With r2SCAN+rVV10, we obtain for MgIn<sub>2</sub>Br<sub>3</sub>Cl (space group Immm, orthorhombic) a ΔE(VB1–VB2) of 0.33 eV.

With DFT (r2SCAN), we obtain for Zr<sub>5</sub>Sn<sub>2</sub>Si<sub>2</sub> (space group Cmce, orthorhombic) a L* value of 74, an a* of -1, a CIE 1976 b* coordinate of 2 and a CIELAB chroma of 2.

Calculations on ScPdCuSi<sub>2</sub> (space group I-4m2, tetragonal) with DFT (r2SCAN) yield a mean net atomic charge of Sc from Bader analysis of 1.61 e, a mean net atomic charge of Pd from Bader analysis of -0.99 e, a mean net atomic charge of Cu from Bader analysis of -0.14 e and a mean net atomic charge of Si from Bader analysis of -0.24 e.

With DFT (r2SCAN), we obtain for Ba9Y2Si6O24 (space group R-3) a n(O 2p) per atom summed over filled states of 5.2 and a barycentre of the filled part of the O 2p band referenced to the valence band edge E<sub>v</sub> of -1.88 eV.

Calculations on Rb2FeF4 (space group I4/mmm) with r2SCAN+U yield an average electron effective mass of 0.51 m_e.

With DFT (r2SCAN), we obtain for La<sub>4</sub>Fe<sub>3</sub>Al<sub>16</sub> (space group P4/mmm, tetragonal) a bulk elastic modulus of 76 GPa.

With DFT (r2SCAN), we obtain for La3Au9In2 (space group Immm) an electronic DOS at the Fermi energy of 0.44 per eV per atom.

Calculations on ScFe2SiC (space group Cmcm) with DFT (r2SCAN) (remark: metallic, and in good metals electrons carry most of the heat) yield a Pugh's ratio B/G of 2.00, a P-wave velocity V<sub>P</sub> of 6.98 km s⁻¹, a speed of sound (transverse waves) of 3.82 km s⁻¹, an average sound speed v<sub>avg</sub> of 4.26 km s⁻¹, a characteristic Debye temperature Θ of 548 K and a minimum lattice contribution to the thermal conductivity of 1.5 W m⁻¹ K⁻¹.

With DFT (r2SCAN), we obtain for Cs<sub>2</sub>KAm<sub>2</sub>Si<sub>4</sub>O<sub>14</sub> (space group Cmmm, orthorhombic) a mean net atomic charge of Cs from Bader analysis of 0.90 e, a mean net atomic charge of K from Bader analysis of 0.85 e, a mean net atomic charge of Am from Bader analysis of 2.53 e, a mean net atomic charge of Si from Bader analysis of 3.33 e and a mean net atomic charge of O from Bader analysis of -1.50 e.

Calculations on PbFePuO<sub>5</sub> (space group C2/c, monoclinic) with r2SCAN+U yield an absolute local spin moment on Fe including SOC of 3.75 Bohr magnetons and an absolute local spin moment on Pu including SOC of 2.63 Bohr magnetons.

With DFT (r2SCAN), we obtain for the 99Ru Mössbauer spectrum of Ba<sub>3</sub>InRu<sub>2</sub>O<sub>9</sub> (space group P6<sub>3</sub>/mmc, hexagonal) a chemical isomer shift of Ru relative to ruthenium metal of -0.11 mm/s, an eQV_zz(Ru) of -0.71 mm/s, a principal EFG component V<sub>zz</sub> at the Ru site of -9.15 ×10²¹ V/m² and a ruthenium electric field gradient (EFG) asymmetry parameter of 0.00.

Calculations on K<sub>2</sub>Mg<sub>3</sub>S<sub>4</sub> (space group P2/c, monoclinic) with r2SCAN+rVV10 yield a ΔE(VB1–VB2) of 0.00 eV.

Calculations on Zr<sub>3</sub>Ru<sub>4</sub>P<sub>4</sub> (space group Immm, orthorhombic) with DFT (r2SCAN) yield a resistivity × MFP, worst axis of 35.8 ×10⁻¹⁶ Ω m².

With r2SCAN+rVV10, we obtain for C<sub>13</sub>H<sub>14</sub>N<sub>4</sub>O<sub>4</sub> (space group P-1, triclinic) a n(N 2p) per atom summed over filled states of 3.3 and a barycentre of the filled part of the N 2p band referenced to the valence band edge E<sub>v</sub> of -5.15 eV.

Calculations on monoclinic AgSeO4 (space group P21/c, monoclinic) with r2SCAN+rVV10 yield a formation energy from the elements of -0.47 eV per atom.

Calculations on Ba<sub>2</sub>Zn<sub>3</sub>Ga<sub>5</sub> (space group Ibam, orthorhombic) with DFT (r2SCAN) yield a 400–700 nm absorption cross section per volume of a sphere in water in the small-particle limit of 14 μm²/μm³ and a 700–1350 nm absorption cross section per volume of a sphere in water in the small-particle limit of 6.5 μm²/μm³.